Calculated properties

Formula; Symmetry; System; Method; Remark; Result
Au3In5La2; Cmc21, No. 36; -; PBEsol; -; "logarithmic mean energy of the phonons that couple 7.6 meV; London penetration depth without defects 77 nm; coherence length without defects 1145 nm; product of λ and the phonons' mean square energy 45 meV²"
Lu2Ge2O7; C2/m; -; HSE06; -; static permittivity 11.1
AlFe2Ti; Fm-3m, No. 225; -; r2SCAN; -; volume 12.1 Å³ per atom
M'-type O4TaTb; -; -; HSE06; 4f moments left out; net moment 0.00 μB per atom
gamma-HZr; -; (112)-oriented surface; r2SCAN; -; surface energy 1.83 J/m²
NaSnSbTe3; P3m1; -; HSE06; -; net moment 0.00 μB per atom
Ca2Ge3O8; C2/m, No. 12; -; an optimally tuned hybrid with spin-orbit coupling; -; theoretical band gap 6.18 eV
Ag2Si; Fm-3m; -; r2SCAN; -; volume 18.2 Å³ per atom
Cd4Se3Te; Pmm2, No. 25; -; DD-RSH-CAM with spin-orbit coupling; -; theoretical band gap 1.56 eV
Ba2HfO4; I4/mmm, No. 139; -; B3LYP; -; energy of formation -3.40 eV per atom
AsGa4P3; P-43m, No. 215; -; ensemble Monte Carlo (on r2SCAN's valleys corrected by HSE06); -; "maximum drift velocity of electrons 0.89 10⁷ cm/s; field at which electrons reach 90% of their maximum velocity 39 kV/cm; electron mobility along the field by Monte Carlo 600 cm²/(V s); mean energy of electrons at 100 kV/cm 0.179 eV; mean velocity of electrons over their first 50 nm at 100 kV/cm 0.92 10⁷ cm/s; drift velocity of electrons at 100 kV/cm 0.80 10⁷ cm/s"
BaNd2O4; Pnma, No. 62; -; r2SCAN; -; volume 17.2 Å³ per atom